Simulation summary

Mg2AgAl (P63/mmc, No. 194) by HSE06 hybrid DFT → calculated energy band gap 0.00 eV
NbRu2In (I4/mmm) by r2SCAN+SOC → near-Fermi-level density of states (DOS, window half-width ≈ 0.4 eV) 0.235 states/eV per atom
Co3NiRu4 (Im-3m), on the lattice of Co3NiMn4 by MACE-MPA-0 (machine-learned potential) (remark: without LO-TO splitting) → highest Γ-point phonon frequency 266 cm-1
Pt3O8 (R-3, No. 148) by DFT (PBEsol) (remark: without LO-TO splitting) → highest Γ-point phonon frequency 680 cm-1
LuSi2NbO8 (I-4, No. 82) by vdW-DF-C09 (remark: doubtful: it includes the strain energy of another functional's geometry) → enthalpy of formation -3.09 eV per atom
TiRh2 (Cmmm, No. 65), +1% biaxial strain in the (001) plane, other dimensions held by r2SCAN meta-GGA → average nearest-neighbor distance 2.651 angstrom, shortest Rh nearest-neighbour distance 2.615 angstrom, longest Rh bond length in the first coordination shell 2.864 angstrom
Rh2CdGa3 (Fmmm, No. 69) by HSE06 hybrid DFT → θ_D^el 322.6 K
LuZrSbO6 (P312, No. 149) by vdW-DF2 (remark: without LO-TO splitting) → highest Γ-point phonon frequency 619 cm-1
Cd5Sn3Se8 (R-3m, No. 166), -3% biaxial strain in the (0001) plane by DFT (PBEsol) → near-Fermi-level density of states (DOS, window half-width ≈ 0.4 eV) 0.161 states/eV per atom, strain energy E_s 12.68 meV atom⁻¹, average of the two in-plane principal stresses (tension taken as positive) -2.908 GPa
zirconium monotelluride (ZrTe) (P4/nmm, No. 129) by DFT-LDA → lowest q = 0 optical phonon frequency ν_opt (minus sign if imaginary) 66.74 cm-1
Y2NiGe (Amm2) by r2SCAN meta-GGA → enthalpy of formation -0.72 eV per atom
ZrNb2Te6 (P-31m), on the lattice of ZrTi2Te6 by rVV10 → average nearest-neighbor distance 2.871 angstrom, average Nb-site bond length (6 nearest neighbors) 2.866 angstrom
Y2Pd4AlGa3 (Amm2, No. 38) by r2SCAN meta-GGA (remark: without LO-TO splitting) → highest Γ-point phonon frequency 331 cm-1
In2SeS (P2/m) by DFT (PBEsol) (remark: doubtful: it relaxed to a cell whose proportions differ from the given one's by over 8%) → polycrystalline transverse sound velocity 1.856 km s⁻¹, θ_D^el 211.8 K
CaMgSn (F-43m, No. 216) by r2SCAN meta-GGA → mass per unit volume 3.350 g cm⁻³, average nearest-neighbor distance 3.089 angstrom, unit-cell edge length a 7.134 angstrom, average Sn-site bond length (8 nearest neighbors) 3.089 angstrom
aluminum niobate (AlNbO4) (Cmmm, No. 65), on the lattice of TiNbO4 by DFT (PBEsol) → lowest q = 0 optical phonon frequency ν_opt (minus sign if imaginary) -28.82 cm-1